DFT results

Formula, Space group, Theory, Calculated band-gap energy [eV]
NaCaAs, "Pnma, orthorhombic", DFT (r2SCAN), 1.7